Formula & Case & Functional & Remark & Result \\
\hline
Si3Ge (P-4m2) with a substitutional B concentration of 2.5×10²⁰/cm³ (0.694% of Si lattice sites) & ordered alloy, periodic array of neutral dopants, site beside 4 Si, at the undoped r2SCAN lattice, site symmetry -42m & r²SCAN & the same calculation in HSE06 missed its lab check; another form is close in energy, and other methods may prefer it & relative change in the optical effective mass due to spin-orbit coupling for the undoped host at the same hole density in the rigid-band approximation 11 % \\
single Ir atom on freestanding h-BN monolayer with a 21.8° tilt grain boundary of pentagon-heptagon (5-7) pairs containing N-N bonds & adsorption minimum, atom coming from beneath the sheet & r2SCAN+rVV10 & this method missed its lab check & height relative to the layer mid-plane (negative below) -2.08 Å \\